Computed values

| formula | case | method | remark | charge state of lowest formation energy over the whole Si band gap [e] |
|---|---|---|---|---|
| SiO2/Si(001) interface | Si dangling bond (backed by three Si, a centre of the Pb family) with added H near the interface, d_int = 1.0 Å (in Si, from interface #1) | r²SCAN | one site in one model; shallow levels aren't counted; a lower structure may be missing | 0.00 |